Si(OEt)4 adsorbed on Ru(0001), with a full layer of H in fcc hollows, adsorbed as the whole molecule, 0.99 per square nanometre / r2SCAN+rVV10 / shortest nonbonded distance from adsorbate O to surface Ru: 3.31 Å